## LiNaO$_4$Se [I-4, No. 82]
SevenNet-l3i5 (machine-learned potential) results
lowest optical-branch frequency at the BZ center (negative for an imaginary mode): 118.4 cm-1

## TaNb2Cu6In3 [Cmmm]
r²SCAN results
lowest optical-branch frequency at the BZ center (negative for an imaginary mode): 48.55 cm-1

## HfZr3Se6Te2 [P3m1], +0.75% biaxial strain in the (0001) plane
r²SCAN+D3(BJ) results
lowest optical-branch frequency at the BZ center (negative for an imaginary mode): 15.55 cm-1

## Cu2InAlS4 [I-42m], on the lattice of Cu2GaAlS4
r²SCAN results
lowest optical-branch frequency at the BZ center (negative for an imaginary mode): 66.53 cm-1

## Ca$_2$F$_6$Sr [P-31m, No. 162], -0.8% biaxial strain in the (0001) plane
PET-OMat-S (machine-learned potential) results
lowest optical-branch frequency at the BZ center (negative for an imaginary mode): 88.14 cm-1

## HfTiN2S [I4mm], +1% biaxial strain in the (001) plane
HSE06 results
lowest optical-branch frequency at the BZ center (negative for an imaginary mode): 64.38 cm-1

## S$_5$Sn$_3$Te [Cm, No. 8], on the lattice of W3S5Te
r²SCAN+D3(BJ) results
lowest optical-branch frequency at the BZ center (negative for an imaginary mode): -72.45 cm-1

## GeSn$_3$V$_4$ [P-43m, No. 215]
PET-OMat-S (machine-learned potential) results
remark: not the ground state
lowest optical-branch frequency at the BZ center (negative for an imaginary mode): -59.57 cm-1

## Lu3Zr [Pm-3m]
SOGGA results
lowest optical-branch frequency at the BZ center (negative for an imaginary mode): 97.41 cm-1

## CuTi$_2$Zn [I4/mmm, No. 139]
PBEsol results
lowest optical-branch frequency at the BZ center (negative for an imaginary mode): 160.1 cm-1

## BNi$_2$ [I4/mcm, No. 140], at 8 GPa
HSE06 results
lowest optical-branch frequency at the BZ center (negative for an imaginary mode): 153.7 cm-1

## Hf$_3$Te$_2$ [I4/mmm, No. 139], +1.5% uniaxial strain along [100]
r²SCAN+D3(BJ) results
lowest optical-branch frequency at the BZ center (negative for an imaginary mode): 59.31 cm-1